Simulation summary

| compound | system | functional | remark | isotropic ¹⁴N hyperfine coupling a [MHz] | axial ¹⁴N hyperfine coupling b (A∥ = a + 2b) [MHz] |
|---|---|---|---|---|---|
| hexagonal boron nitride | nearest-neighbor B_N–N_B pair, at the measured lattice, charge +1, spin 1/2, about Cs symmetry, nucleus: N with 1 N at 1.34 Å and 2 B at 1.45 to 1.54 Å, with the most spin | r2SCAN on HSE06 geometries | in a test radical the isotropic part was over 25% off the all-electron value | 20.6 | 18.2 |